{"compound": "Co4H", "space_group": "P-3m1, No. 164", "method": "DFT-r2SCAN", "bulk modulus [GPa]": 218}
{"compound": "AlSiTe", "space_group": "R-3m, No. 166", "method": "optB86b-vdW", "formation energy [eV/atom]": -0.24}
{"compound": "V2SiO5", "space_group": "P-1, No. 2", "method": "DFT-HSE06", "remark": "the magnetic order is undecided", "magnetic moment [μB/atom]": 0.00}
{"compound": "rocksalt TaN", "method": "DFT-r2SCAN", "shear modulus [GPa]": 120, "Young's modulus [GPa]": 324, "experimental value": "TaN (hcp): Young's modulus 575.6 GPa"}
{"compound": "MnHf8Te6", "space_group": "Pmmn, No. 59", "method": "DFT-r2SCAN", "bulk modulus [GPa]": 64}
{"compound": "TiVN", "space_group": "P4/nmm, No. 129", "method": "DFT-r2SCAN", "formation energy [eV/atom]": -1.35}
{"compound": "Pb3Ga4O12", "space_group": "P-1, No. 2", "method": "DFT-HSE06", "calculated least direct gap [eV]": 1.57}
{"compound": "KCl5", "space_group": "P-1, No. 2", "method": "rev-vdW-DF2", "density [g/cm³]": 2.17, "energy above competing phases [meV/atom]": 33}